First-principles data

Na6Si2O7 (space group P2/c) / r²SCAN / first-shell ⟨d⟩ at the Na site: 2.284 Å